{"compound": "CuAu5", "space_group": "C2/m", "method": "r2SCAN", "E_f [eV/atom]": 0.00}
{"compound": "tetragonal HfRh6Sn", "space_group": "P4/mmm, #123", "method": "r2SCAN", "volume [Å^3/atom]": 15.1}